Computed values

According to DFT (r2SCAN), monoclinic Mg3SSeTe (Cm, no. 8) has a density of 3.168 g/cm³, a mean distance to the nearest neighbour of 2.536 Å, a lattice constant a of 14.13 Å, a lattice constant b of 4.261 Å, a lattice constant c of 5.986 Å and a β of the conventional cell of 115.1 °.